formula; case; theory; remark; result
(2×2)-O_fcc/Ir(111) at θ_O = 0.25; C atom (bonded to 3 H and C) of intact adsorbed (1,5-cyclooctadiene)(ethylcyclopentadienyl)iridium, surface coverage 0.98 nm⁻²; RPBE ΔSCF on r2SCAN+rVV10 geometries; "not checked against measurements; the hole is probably overscreened in this small cell"; core-level C 1s binding-energy shift (relative to C bonded to 3 H and C in gaseous Ir(EtCp)(cod), after adding the adsorbate-free surface's work function) 0.23 eV
parallel-plate capacitor of wurtzite-type Al0.67Sc0.33N(0001) with both Pt(111) plates grounded; 8 cation planes thick, ordered alloy with zigzag chains of the rarer cation, fcc Pt strained to fit the film, abrupt single-domain model, polarized from bottom to top, with one added N atom in the layer of cation plane 3 from the bottom, one per 55 Å², neutral cell; r2SCAN+rVV10; not checked against measurements; "closest N–Sc separation for the added N after ionic relaxation 2.10 Å; distance from the added N to the nearest N (after relaxation) 1.37 Å; closest N–Al separation for the added N after ionic relaxation 1.82 Å"
F-43m CdTe containing 9.0×10²⁰ cm⁻³ of Al_Cd defects (6.25% of Cd sites); ordered doping with neutral centers, lattice parameters constrained to undoped r2SCAN+rVV10 values, excluding spin-orbit coupling; r²SCAN; "not checked against measurements; the sampled k-points may miss some valleys"; εF − εc for the undoped host with a jellium background at matched electron concentration 1.143 eV
Al(C2H5)2(CH3O) adsorbed on Al-terminated D023-ZrAl3(110); -; rev-vdW-DF2; some starts fell apart, so it may be short-lived; "d_min(Al_ads-Al_surf) 2.79 Å; minimum adsorbate–surface Al–Zr distance 2.87 Å; minimum adsorbate–surface C–Al distance 2.11 Å; minimum adsorbate–surface O–Al distance 1.90 Å; longest Al-C bond length in the adsorbate 2.51 Å; max. C-C bond length (adsorbate) 1.54 Å"
P63mc phase of InN incorporating 2.0×10²¹ O atoms per cm³ in place of 6.25% of its N atoms; non-SOC calculation, ordered array of neutral impurities, host at its undoped r2SCAN lattice constants; HSE06 on r2SCAN geometries; not checked against measurements; "folding-corrected band slope dE/dk at the Fermi surface relative to the undoped band's 1.02; Fermi-surface spectral weight of the unfolded band 94 %; relative O weight in the band's Fermi-surface states 4.9 %; band weight on replaced host atom (undoped, at FS) 3.8 %"
NbOI2-structured monolayer HfOBr2; lowest form kept from a search in a 2×1 cell, on the polar form's lattice, space group Pmm2; r2SCAN+rVV10; "not checked against measurements; it has no polar well; only roughly relaxed, and may have returned to the polar or another known form"; "energy change on going from the polar form to this one -7 meV per 8-atom cell; size of the electrostatic potential jump across it 0.00 V; thickness between the outermost atomic planes 3.79 Å"
bilayer of GaSe-type GaInS2 (S-In-Ga-S from the bottom) on SnS2 midway between AbC AbbA and AbC BccB stacking; stacking listed bottom to top, anions in uppercase, layers strained to a common in-plane lattice constant; rev-vdW-DF2; not checked against measurements; "energy relative to AbC AbbA stacking 17.00 meV per unit cell; interlayer separation measured between the facing planes of atoms 3.103 Å; potential step (top vacuum minus bottom vacuum) 385.2 mV"
Ruddlesden-Popper Sr5Ti4O13 with 1 Ti replaced by Sn per 2 formula units; zero-stress equilibrium, C2 structure, high-symmetry RP parent axes a ≤ b; PBEsol on r2SCAN+rVV10 geometries; not checked against measurements; "average tin Born charge along a 5.02 e; average Born effective charge of Sn along the b axis 5.02 e; Born effective charge along c averaged over all Sn ions 4.89 e; average oxygen Born charge along a -3.01 e; average Born effective charge of O along the b axis -3.01 e; Born effective charge along c averaged over all O ions -2.88 e"